Calculated properties

Formula & Space group & System & observed & Functional & Remark & Result \\
\hline
IrMnTe$_{4}$ & P2/m, #10 & - & - & rVV10 & - & net magnetic moment 0.48 μB/atom \\
pyrochlore Lu$_{2}$O$_{7}$V$_{2}$ & - & 9 GPa & - & MACE-MPA-0 (machine-learned potential) & - & lowest optical phonon at the zone centre (negative if imaginary) 67.66 cm⁻¹ \\
Au$_{5}$InP & P4/mmm, #123 & - & - & AM05 & - & computed band gap 0.00 eV \\
Ba2Pt2Zn & R-3m & on the lattice of Ba2Rh2Zn & - & DFT-r2SCAN & - & mean distance to the nearest neighbour 2.853 Å; mean distance from the Pt site to its 7 nearest neighbours 2.831 Å \\
O$_{6}$SrTa$_{2}$ & P-31m, #162 & - & - & r2SCAN+D3(BJ) & - & mean electronic relative permittivity 3.766; long-wavelength refractive index (mean over directions) 1.941; birefringence (extraordinary less ordinary index) -0.300 \\
O$_{2}$SY$_{2}$ & C2/c, #15 & - & O2SY2 (P-3m1): band gap = 4.7 eV & DFT-PBEsol & - & computed band gap 3.07 eV \\
chalcopyrite GeMgP$_{2}$ & - & - & - & LC-ωPBE+SOC & - & lowest optical phonon at the zone centre (negative if imaginary) 126.8 cm⁻¹ \\
K2Ag2ThS4 & C2/m & - & - & B3PW91 & - & computed smallest direct gap 2.862 eV \\
K$_{4}$Sb$_{2}$Zn & R-3m, #166 & - & - & DFT-r2SCAN & doubtful & hole mass (harmonic mean over directions) 1.747 m_e \\
ClCs$_{3}$O$_{4}$S & P-43m, #215 & - & - & MS2 & - & mean electron effective mass 0.50 m_e \\
D022 Ni$_{3}$Ta & I4/mmm, #139 & biaxial ε$_{∥}$ = +2.4%, (100) plane & - & PET-OMat-S (machine-learned potential) & - & energy relative to the unstrained cell 10.05 meV/atom; mean in-plane stress, positive in tension 5.222 GPa \\
CuHfTiZn & P4mm, #99 & - & - & MS2 & - & density of states within about 0.2 eV of the Fermi level 0.373 states/eV per atom; mean Fermi velocity 4.610 10⁵ m/s \\
CdHgS$_{4}$Zn$_{2}$ & R3m, #160 & -4.5% [11-20] uniaxial strain & - & DFT-HSE06 & - & computed smallest direct gap 1.502 eV; energy relative to the unstrained cell 9.873 meV/atom; uniaxial stress, positive in tension -3.108 GPa \\
Hf$_{2}$NiS$_{4}$ & Cm, #8 & - & - & N12 & - & shear modulus (Hill average) 45.81 GPa; Young's modulus (Hill average) 115.5 GPa; Poisson's ratio (Hill average) 0.260; longitudinal speed of sound in a polycrystal 4.451 km/s; transverse speed of sound in a polycrystal 2.535 km/s; elastic Debye temperature 319.5 K \\
HHfN & F-43m, #216 & - & - & DFT-HSE06 & - & computed band gap 3.01 eV \\
MoV$_{3}$ & P4/mmm, #123 & - & - & DFT-HSE06 & - & volume 13.6 Å³/atom \\
F$_{8}$MgSrZn$_{2}$ & Cmmm, #65 & - & - & PET-MAD-S 1.6 (machine-learned potential) & - & formation energy -3.26 eV/atom \\
Na4SeS & P4/mmm & - & - & PET-OMat-S (machine-learned potential) & - & mean lattice thermal conductivity at 300 K 2.869 W/(m K); lattice thermal conductivity across the c axis at 300 K 3.023 W/(m K); lattice thermal conductivity along the c axis at 300 K 2.561 W/(m K); mean lattice thermal conductivity at 300 K with a single isotope of each element 2.887 W/(m K) \\
Cl$_{4}$Si & I-42m, #121 & keeping the SiBr$_{4}$ lattice & - & rev-vdW-DF2 & - & lowest optical phonon at the zone centre (negative if imaginary) 30.67 cm⁻¹ \\
HNaS & I4/m, #87 & biaxial ε$_{∥}$ = -2.4%, (001) plane & - & evGW0@r2SCAN & - & computed smallest direct gap 5.310 eV \\
β-HfMo$_{2}$O$_{8}$ & - & biaxial ε$_{∥}$ = +2%, (001) plane & - & DFT-HSE06 & - & volume 13.3 Å³/atom \\
CuMgPdSc & F-43m, #216 & - & - & DFT-PBEsol & - & volume 16.2 Å³/atom \\
LiN$_{2}$Ta & I-42d, #122 & - & - & DFT-HSE06 & - & computed smallest direct gap 3.468 eV \\
AgAl$_{2}$CuSe$_{4}$ & I-4, #82 & - & - & DFT-PBEsol & - & bulk modulus 68 GPa \\